Calculated properties

compound & space group & theory & calculated band gap [eV] \\
\hline
rhombohedral Ag$_5$W & R32 & HSE06 & 0.00 \\